HSE06+D3 gives CdClI in P21/m a theoretical smallest direct gap of 3.533 eV.

optPBE-vdW predicts that a Rh_Co center in MnCoGe in P63/mmc (1 in 12) (remark: doubtful: it includes the strain energy of another functional's geometry) has a substitution energy of -0.22 eV.

r²SCAN+SOC predicts that a Vac_Te[0] center (site 2 of 2) in Hf3PtS4Te4 in P2/m (24-atom cell) has a density of states within about 0.4 eV of the Fermi level of 0.353 states/eV per atom.

PBEsol+DMFT gives a (110)-oriented surface of Ti2VCN2 in I4/mmm (8.3 Å film) a theoretical band gap of 0.00 eV.

r2SCAN predicts that the (10-10) surface of Ta2Fe3Ga in P63/mmc (4.2 Å film) has a density of states within about 0.2 eV of the Fermi level of 0.675 states/eV per atom, a spin polarisation near the Fermi level of 4.15 % and a largest spin moment on one atom of 3.038 μB.

EAM (force field) gives Mg4PdAl in I422 a volume of 20.6 Å³/atom.

r2SCAN gives AgCuNiSn in Ama2 a lattice constant a of 4.357 Å, a lattice constant b of 8.952 Å, a lattice constant c of 6.174 Å, a density of 9.620 g/cm³, a mean distance to the nearest neighbour of 2.593 Å and a shortest distance between two atoms of 2.576 Å.

HISS gives a (100)-oriented surface of Hf2Au2In in P42/mnm (11.2 Å film) a theoretical band gap of 0.00 eV.

MACE-MPA-0+D3(BJ) (machine-learned potential) gives K3RbCu2Au2Cl4Br8 in P-4m2 (remark: doubtful: the cell and its end members may not have kept one structure) an energy of mixing from Rb2CuAuCl2Br4 and K2CuAuCl2Br4 in the I4/mmm structure of 0.113 meV/atom.

HSE06 gives Hg2ZnTe3 in Cc a theoretical smallest direct gap of 0.575 eV.

GW (G0W0 from r²SCAN) predicts that TeSe3O8 in Pm has a theoretical band gap of 5.17 eV.

PBEsol gives Ba3SrTa2O9 in P-3m1 (remark: doubtful: the result may have an error that comes from the set-up or the analysis) a mean electron effective mass of 0.68 m_e.